Simulation summary

clean TiN(100), bis(cyclopentadienyl)dihydridomolybdenum adsorbed on a full inhibitor layer of bis(dimethylamino)dimethylsilane (bound by SiMe2(NMe2)2 → SiC4H12N* + C2H6N*; 1.1 per nm²), 1.78 nm² cell by rev-vdW-DF2//r2SCAN+rVV10 (remark: not checked against measurements; its electronic state is in doubt) => molecular E_ads, negative for exothermic adsorption -0.59 eV
a-Si3N4 with 4.3 NH2/nm² and 4.3 NH/nm², H2 adsorbed on a full inhibitor layer of methanesulfonic acid (bound by MeSO3H + NH2* → CH3SO3* + NH3; 3.4 per nm²), 1.16 nm² cell by HSE06-D3(BJ)//r2SCAN+rVV10 (remark: r2SCAN+rVV10 missed its lab check on layers' densities and losses; one patch of a glass that a learned potential made; the slab has a lower form) => molecular E_ads, negative for exothermic adsorption -0.08 eV
bare Mo(110) surface, acetic acid adsorbed, 1.12 nm² cell by rev-vdW-DF2//r2SCAN+rVV10 (remark: this method missed its lab check on desorption; the adsorbed molecule has a nearly broken bond) => molecular E_ads, negative for exothermic adsorption -1.69 eV
non-crystalline SiO2 with 4.1 surface OH groups per square nanometer, HfCl4 adsorbed on a full inhibitor layer of 1,2,4-triazole (bound by triazole + OH* → C2H2N3* + H2O; 3.4 per nm²), 1.45 nm² cell by rev-vdW-DF2//r2SCAN+rVV10 (remark: not checked against measurements; one patch of a glass that a learned potential made; the slab has a lower form) => molecular E_ads, negative for exothermic adsorption -1.34 eV
bare W(110) surface, HfCl4 adsorbed on a full inhibitor layer of methanethiol (bound by MeSH → CH3S* + ½ H2; 8.1 per nm²), 1.48 nm² cell by rev-vdW-DF2//r2SCAN+rVV10 (remark: not checked against measurements) => molecular E_ads, negative for exothermic adsorption -0.39 eV
amorphous MoO3 with 4.1 OH per nm² (a model of molybdenum's native oxide), tetrakis(dimethylamido)hafnium adsorbed, 1.46 nm² cell by optB88-vdW//r2SCAN+rVV10 (remark: not checked against measurements; an electron probably moves on adsorption; one patch of a glass that a learned potential made) => molecular E_ads, negative for exothermic adsorption -2.25 eV
amorphous TiO2 with 4.1 OH per nm², MoCl5 adsorbed on a full inhibitor layer of (dimethylamino)trimethylsilane (bound by SiMe3(NMe2) + H* → SiC3H9* + C2H7N; 3.4 per nm²), less one molecule per cell,, 1.46 nm² cell by optB88-vdW//r2SCAN+rVV10 (remark: not checked against measurements; one patch of a glass that a learned potential made) => molecular E_ads, negative for exothermic adsorption -1.03 eV
non-crystalline HfO2 with 6.7 surface OH groups per square nanometer, methoxo(methyl)bis(methylcyclopentadienyl)hafnium adsorbed on a full inhibitor layer of bis(dimethylamino)dimethylsilane (bound by SiMe2(NMe2)2 + H* → SiC4H12N* + C2H7N; 1.7 per nm²), 1.19 nm² cell by r2SCAN+rVV10 (remark: not checked against measurements; one patch of a glass that a learned potential made) => molecular E_ads, negative for exothermic adsorption -0.70 eV
non-crystalline Al2O3 with 7.2 surface OH groups per square nanometer, bis(ethylcyclopentadienyl)ruthenium adsorbed on a full inhibitor layer of bis(dimethylamino)dimethylsilane (bound by SiMe2(NMe2)2 + H* → SiC4H12N* + C2H7N; 1.8 per nm²), 1.11 nm² cell by ωB97M-V//r2SCAN+rVV10 (remark: not checked against measurements; one patch of a glass that a learned potential made; the slab has a lower form) => molecular E_ads, negative for exothermic adsorption -0.81 eV
hydroxylated monoclinic ZrO2(-111), with 4.5 bridging OH per nm², methoxo(methyl)bis(methylcyclopentadienyl)hafnium adsorbed, 1.33 nm² cell by ωB97M-V//r2SCAN+rVV10 (remark: not checked against measurements; includes a rearrangement of the surface) => molecular E_ads, negative for exothermic adsorption -1.85 eV
bare Ru(0001) surface, AlCl3 adsorbed on a full inhibitor layer of butanethiol (bound by BuSH → C4H9S* + ½ H2; 5.7 per nm²), less one molecule per cell,, 1.57 nm² cell by rev-vdW-DF2//r2SCAN+rVV10 (remark: not checked against measurements) => molecular E_ads, negative for exothermic adsorption -2.02 eV
bare Cu(100) surface, (dimethylamino)trimethylsilane adsorbed, 1.01 nm² cell by optB88-vdW//r2SCAN+rVV10 (remark: not checked against measurements) => molecular E_ads, negative for exothermic adsorption -0.90 eV